At the r²SCAN level, the Sc-Ru-Pd compound Sc<sub>2</sub>RuPd (space group Fm-3m) shows a DOS near E<sub>F</sub> (about ±0.2 eV) of 0.349 states/eV per atom and an avg. Fermi velocity v<sub>F</sub> of 5.075 10⁵ m/s.
According to LDA, the Pt-Pd compound PtPd<sub>5</sub> (space group C2/m) has a DOS near E<sub>F</sub> (about ±0.2 eV) of 2.121 states/eV per atom.
At the rSCAN level, In<sub>2</sub>B<sub>2</sub>NAs<sub>3</sub> (space group Amm2) (remark: doubtful) shows a DOS near E<sub>F</sub> (about ±0.2 eV) of 0.361 states/eV per atom.
At the PBEsol level, Ti<sub>2</sub>Pd<sub>3</sub>NiGe<sub>3</sub> (titanium palladium nickel germanide) (space group Amm2) (biaxially strained by -2.25% in the (001) plane, cell otherwise fixed) shows a DOS near E<sub>F</sub> (about ±0.2 eV) of 0.909 states/eV per atom, a total energy per atom referenced to zero strain of 19.86 meV atom⁻¹ and a ⟨σ<sub>∥</sub>⟩ (tension positive) of -9.485 GPa.
According to r²SCAN, Al<sub>4</sub>N<sub>2</sub>PAs (space group R3m) (+2.4% biaxial strain parallel to (11-20)) has a DOS near E<sub>F</sub> (about ±0.2 eV) of 0.077 states/eV per atom, a total energy per atom referenced to zero strain of 13.34 meV atom⁻¹ and a ⟨σ<sub>∥</sub>⟩ (tension positive) of 5.572 GPa.
At the r²SCAN level, the Co-Ni-Al compound CoNi<sub>5</sub>Al (space group I4mm) shows a DOS near E<sub>F</sub> (about ±0.2 eV) of 0.956 states/eV per atom, a spin polarisation near the Fermi level of -65.24 % and a maximum site-projected spin moment of 1.975 μB.
At the PBEsol+SOC level, Fe2Ga2Te5 (space group P-3m1) (remark: not the ground state) shows a DOS near E<sub>F</sub> (about ±0.2 eV) of 1.209 states/eV per atom, a maximum site-projected spin moment of 2.859 μB and a maximum on-site orbital magnetic moment (absolute value) of 0.217 μB.
According to PBEsol, BaCuSO (space group Pmmm) has a DOS near E<sub>F</sub> (about ±0.2 eV) of 0.407 states/eV per atom and an avg. Fermi velocity v<sub>F</sub> of 4.386 10⁵ m/s.